Calculated properties

| Crystal | Symmetry | System | Functional | Remark | Result |
|---|---|---|---|---|---|
| YGa$_2$(11$\bar{2}$0) [P6/mmm] on top of CdSe(10$\bar{1}$0) [P6$_3$mc] | - | - | r2SCAN+rVV10 | - | shortest distance across 2.47 Å; interface dipole -0.559 eV |
| KCaAl2F9 | C2221 | (001) surface | r²SCAN | - | surface energy 0.58 J/m² |
| Ag(110) [Fm$\bar{3}$m] on top of Sr$_3$BiN(110) [Pm$\bar{3}$m] | - | - | r2SCAN+rVV10 | - | shortest distance across 2.38 Å; interface dipole 2.41 eV |
| AlF$_3$(0001) [R$\bar{3}$c]/MoTe$_2$(0001) [P6$_3$/mmc] heterointerface | - | - | r2SCAN+rVV10 with HSE06 band edges | - | valence offset (film less substrate) -9.37 eV; conduction offset (film less substrate) 0.167 eV |
| Sr$_3$GeO(010) [Pnma] on top of LuNbO$_4$(010) [C2/c] | - | - | r2SCAN+rVV10 | - | work of separation 1.05 J/m²; shortest distance across 2.15 Å; interface dipole -1.58 eV |
| RbCl(110) [Fm$\bar{3}$m]/CuInSe$_2$(110) [I$\bar{4}$2d] heterointerface | - | - | r2SCAN+rVV10 with HSE06 band edges | - | valence offset (film less substrate) -3.38 eV; conduction offset (film less substrate) 2.17 eV |
| GdSi on Si(001) | - | - | r²SCAN | - | interface energy 0.805 J/m² |
| Co(0001)/baddeleyite-structured HfO$_2$(111) interface | - | - | r2SCAN+rVV10 with HSE06 band edges | - | electron barrier 2.01 eV |
| PtS$_2$(0001) [P$\bar{3}$m1]/CsPbBr$_3$(100) [Pm$\bar{3}$m] heterointerface | - | - | r2SCAN+rVV10 with HSE06 band edges | - | valence offset (film less substrate) -0.998 eV; conduction offset (film less substrate) -0.820 eV |
| AlK$_3$O$_3$ | C2/m | - | a fit to the RPA's screening (on r2SCAN's bands) | - | inverse range of the screening 1.35 Å⁻¹ |
| YCrO$_3$(100) [Pnma]/InF$_3$(10$\bar{1}$4) [R$\bar{3}$c] heterointerface | - | - | r2SCAN+rVV10 with HSE06 band edges | - | valence offset (film less substrate) 4.29 eV; conduction offset (film less substrate) 2.29 eV |
| WS2 on HgI2 | - | - | r2SCAN+rVV10 with HSE06 band edges | - | electron barrier from the lower sheet into the upper 0.0786 eV |
| I-42d AgInTe2(110) on R-3m KLuS2(10-11) | - | - | r2SCAN+rVV10 | - | work of separation 0.461 J/m²; shortest distance across 2.52 Å; interface dipole 1.57 eV |
| Y4HfN5 | I4 | - | r²SCAN | - | formation energy -1.97 eV per atom |
| Fm-3m YSb(100) on Fd-3m YIr2(100) | - | - | r2SCAN+rVV10 | - | work of separation 2.16 J/m²; shortest distance across 2.59 Å; contact potential -0.633 eV |
| Pb(001)/LiCl(110) interface | - | - | r2SCAN+rVV10 | this method failed a lab check: a work of adhesion's change between two substrates | work of separation 0.250 J/m²; work of adhesion (at most twice the metal's surface energy) 0.247 J/m²; contact angle 118 degrees |